Simulation summary

RhY₂Zn [#123], (001) biaxial strain, ε = -1.5% by GGA-PBEsol => DOS within ~0.2 eV of E_F 0.702 states/eV per atom
hcp Ag [P63/mmc] by GGA-PBE => DOS within ~0.2 eV of E_F 0.283 states/eV per atom, shear modulus (VRH average) 28.18 GPa, Hill-averaged Young's modulus 76.64 GPa, elastic modulus C11 138.1 GPa, elastic modulus C12 81.44 GPa, elastic modulus C13 59.10 GPa [observed: Ag (Fm-3m): shear modulus 28 GPa (approximate), Young's modulus 78 GPa]
AlAsGaN [#25] by AM05 => DOS within ~0.2 eV of E_F 0.160 states/eV per atom, Fermi-surface average of v_F 4.507 10⁵ m/s
Co₃Ge₂Hf₃Si [#189] by LDA => DOS within ~0.2 eV of E_F 0.715 states/eV per atom
HfRuN2 [P-6m2], on the lattice of HfZrN2 by r²SCAN => DOS within ~0.2 eV of E_F 0.709 states/eV per atom
ordered Sn₀.₅Ge₀.₄Si₀.₁ [#160] by GGA-PBE => DOS within ~0.2 eV of E_F 0.161 states/eV per atom
PW [#187] by r²SCAN => DOS within ~0.2 eV of E_F 0.367 states/eV per atom, Fermi-surface average of v_F 6.963 10⁵ m/s
B1 InN by AM05 => DOS within ~0.2 eV of E_F 0.050 states/eV per atom, E − E_WZ 139.6 meV atom⁻¹